Within MS-PBEl, trigonal Cd<sub>2</sub>PbSTe<sub>2</sub> (No. 156) is found to have an E<sub>f</sub> of -0.4 eV per atom.

Within PBEsol+D3(BJ), Na3SrCa2AsSb2 (Amm2) is found to have an E<sub>f</sub> of -0.9 eV per atom.

Within DFT-LDA, trigonal PtZr<sub>2</sub>S<sub>3</sub>Se<sub>3</sub> (No. 156) (remark: doubtful: it includes the strain energy of another functional's geometry) is found to have an E<sub>f</sub> of -1.2 eV per atom.

Ti2MoGa (Fm-3m) was studied in DFT-LDA, where its E<sub>f</sub> equals -0.4 eV per atom.

AgZnGaSe3 (Cm) was studied in vdW-DF-cx (remark: doubtful: it includes the strain energy of another functional's geometry), where its E<sub>f</sub> equals -0.4 eV per atom.

orthorhombic cesium rubidium gold phosphide CsRbAuP (No. 40) was studied in r2SCAN meta-GGA, where its E<sub>f</sub> equals -0.6 eV per atom.

Within DFT-LDA, AuCu4In3 (Pmm2) is found to have an E<sub>f</sub> of 0.1 eV per atom.

PdGeTe (Pmn21) was studied in r2SCAN meta-GGA, where its E<sub>f</sub> equals -0.3 eV per atom.

Within DFT (PBEsol), cubic platinum nickel silicide PtNiSi (No. 216) is found to have an E<sub>f</sub> of -0.6 eV per atom.

Sn2GeSi (Cm) was studied in PET-MAD-S 1.6 (machine-learned potential), where its E<sub>f</sub> equals 0.3 eV per atom.

tetragonal La-Au-Ga compound LaAuGa<sub>6</sub> (No. 123) was studied in SOGGA11, where its E<sub>f</sub> equals -0.5 eV per atom.

Within vdW-DF2, Cu5NiSn2 (I4/mmm) is found to have an E<sub>f</sub> of 0.1 eV per atom.